DFT results

| crystal | symmetry | system | method | remark | surface energy σ [J/m^2] |
|---|---|---|---|---|---|
| (100) Au3Cu surface | Pmmn | 11.6 Å film | r2SCAN+SOC | doubtful: it includes the strain energy of another functional's geometry | 0.98 |
| (001) Ca4Ir surface | I41/amd | 4.0 Å film | vdW-DF | doubtful: it includes the strain energy of another functional's geometry | 0.63 |
| (110) NbNiAl2 surface | P4/mmm | 6.0 Å film | r2SCAN | - | 1.98 |
| (100) Ge11C surface | C2 | 12.2 Å film | PET-MAD-S 1.6 (machine-learned potential) | - | 0.74 |
| (101) MgAu5Cu4 surface | P4/mmm | 12.4 Å film | r2SCAN+SOC | doubtful: it includes the strain energy of another functional's geometry | 1.38 |
| (11-20) Sc4PtNi2Au surface | R-3m | 4.6 Å film | HSE06 | doubtful: it includes the strain energy of another functional's geometry | 1.23 |
| (11-20) PdAu3In3Sn3 surface | P3m1 | 6.7 Å film | PET-OMat-S (machine-learned potential) | - | 0.54 |
| (11-20) vanadium digermanide surface | P6222 | 4.0 Å film | r2SCAN+D3(BJ)-ATM | - | 1.43 |
| (110) WPd5Cu4 surface | P4/mmm | 3.9 Å film | r2SCAN+SOC | doubtful: it includes the strain energy of another functional's geometry | 1.89 |
| Sr2CaIr | Pnma | (010) surface, 9.7 Å film | r2SCAN+SOC | - | 0.43 |
| HfNiGe | Pnma | (010) surface, 5.7 Å film | HSE06 | doubtful: it includes the strain energy of another functional's geometry | 2.35 |
| (100) YAl3O6 surface | C2/c | 9.6 Å film | WC | doubtful: it includes the strain energy of another functional's geometry | 1.98 |
| (11-20) HfTi3Bi2P2 surface | P3m1 | 7.3 Å film | HSE06 | doubtful: it includes the strain energy of another functional's geometry | 1.47 |
| Rh3Ga | Pm-3m | (111) surface, 13.1 Å film | OFR2 | doubtful: it includes the strain energy of another functional's geometry | 1.69 |
| MgRh4Se8 | F-43m | (001) surface, 10.4 Å film | r2SCAN+SOC | doubtful: it includes the strain energy of another functional's geometry | 0.41 |
| (100) Zr3Ta2C5 surface | C2/m | 14.0 Å film | AM05 | doubtful: it includes the strain energy of another functional's geometry | 4.36 |
| (110) BiAsSe surface | Pnma | 8.7 Å film | PBEsol | - | 0.34 |
| (10-10) Zr6SiSb2 surface | P-62m | 6.5 Å film | vdW-DF2 | doubtful: it includes the strain energy of another functional's geometry | 1.20 |
| TaIr2Ga | I4/mmm | (100) surface, 8.0 Å film | LDA | doubtful: it includes the strain energy of another functional's geometry | 2.94 |
| (010) HfNbTi2C4 surface | Cm | 7.8 Å film | r2SCAN+D3(BJ)-ATM | - | 3.91 |
| Pt2Pd7 | P-62m | (10-10) surface, 13.1 Å film | PET-OMAD-S (machine-learned potential) | - | 1.60 |
| (101) Co5Si surface | P4/mmm | 5.0 Å film | r2SCAN | - | 2.44 |
| (010) TiMoAl2 surface | Imm2 | 12.6 Å film | optB88-vdW | doubtful: it includes the strain energy of another functional's geometry | 1.88 |
| (10-10) Ga2AlSb3 surface | P63mc | 7.5 Å film | HSE06 | - | 0.48 |